When Zn and Ti co-doped wurtzite AlN (4.17% and 4.17% of cation sites, respectively) (zero external stress, random alloy modelled by one Al44Zn2Ti2N48 SQS) is calculated with DFT (LDA) (remark: the same calculation in HSE06 missed its lab check), the calculated band gap Eg (counting any defect levels) is 2.7 eV.
We ran HSE06 on r2SCAN+rVV10 geometries on wurtzite GaN doped with 8.33% Y on the cation sites ((0001)-oriented film at -2% epitaxial strain, biaxial, one Ga44Y4N48 special quasirandom structure, uniform switching through the hexagonal layered (h-BN-type) phase) and found that its calculated band gap Eg (at the transition state) is 3.0 eV.
When polar orthorhombic (Pca21) HfO2 with Sn on 18.8% of the cation sites (stress-free, one quasi-random Hf26Sn6O64 cell) is calculated with hybrid DFT (HSE06) (remark: not checked against measurements), the calculated band gap Eg (counting any defect levels) is 5.3 eV.
We ran r2SCAN+rVV10 on zinc blende AlN (under no external stress) (remark: the same calculation in HSE06 missed its lab check) and found that its calculated band gap Eg is 3.9 eV.